crystal, symmetry, system, theory, remark, result
IrFe₄ (100), I4/m, "outermost layer Fe, subsurface Fe and Ir", r2SCAN meta-GGA, -, atom-projected moment m of the Fe atoms closest to the surface 3.13 μB; atom-projected moment m of the Ir atoms closest to the surface 0.78 μB
4H-SiC, -, aluminum-on-silicon substitution next to a vanadium-on-silicon substitution, HSE06 hybrid DFT, -, "association energy (Fermi level at the valence band maximum, positive = bound) 0.45 eV; association energy (Fermi level in the middle of the gap, positive = bound) 0.14 eV; association energy (Fermi level at the conduction band minimum, positive = bound) -0.47 eV; association energy (neutral pair from neutral constituents, positive = bound) 1.53 eV"
IrSbS, Pbca, arsenic-on-sulfur substitution (As(S)), r2SCAN with HSE06 band edges, -, number of unpaired electrons per defect of charge 0 1; number of unpaired electrons per defect of charge -1 0.00
AgBa (101), Pnma, "outermost layer Ba, subsurface Ba and Ag", r2SCAN meta-GGA, -, E_surf 0.45 J/m^2
Na2PdCl4, P4/ncc, "(100) surface, ending in Cl over Na, from the bulk band edges", r2SCAN meta-GGA, -, E_vac − E_CBM 3.89 eV
Dy2Au2In, P4/mbm, "(100) surface, ending in half a plane of In over Au", r2SCAN meta-GGA, -, work function φ 4.15 eV
AgZnPS4, Pna21, "F on S's site, site 4a at 0.17 0.95 0.85", r2SCAN with HSE06 band edges, -, "ZPL energy for electron capture by the 0 charge state 1.82 eV; relaxation energy E_rel (electron capture, initial charge 0) 0.86 eV; avg. phonon energy (e⁻ capture at q = 0) 36 meV; S (Huang–Rhys, lower bound) for e⁻ capture at q = 0 24.0; classical barrier for nonradiative electron capture in the 0 charge state 0.27 eV; PL band maximum ħω_max for radiative capture of a CBM electron in charge state 0 0.96 eV"
ZnK₄As₂, R3̄m, "aluminum-on-zinc substitution (Al(Zn)), optimal growth conditions for forming the defect", r2SCAN+rVV10 with HSE06 band edges, further charges may be stable, midgap formation energy 0.58 eV
In₂Ca₃Si₃O₁₂ garnet, -, lithium-on-calcium substitution (Li(Ca)), r2SCAN with HSE06 band edges, further charges may be stable, "ZPL energy for electron capture by the 0 charge state 3.96 eV; relaxation energy E_rel (electron capture, initial charge 0) 1.34 eV; avg. phonon energy (e⁻ capture at q = 0) 66 meV; S (Huang–Rhys, lower bound) for e⁻ capture at q = 0 20.3; classical barrier for nonradiative electron capture in the 0 charge state 1.27 eV; PL band maximum ħω_max for radiative capture of a CBM electron in charge state 0 2.62 eV"
SrCaTe2, R-3m, "(10-17) surface, ending in half a plane of Ca over Te", r2SCAN+rVV10, -, direction-averaged surface stress (tensile positive) 0.1 N/m
Be₃ZnTe₄, P4̄3m, "chromium-on-zinc substitution (Cr(Zn)), optimal growth conditions for forming the defect", r2SCAN with HSE06 band edges, -, midgap formation energy 1.17 eV
PtCu₂F₆, C2/c, -, r2SCAN+rVV10, -, net magnetic moment μ 0.00 μ_B/atom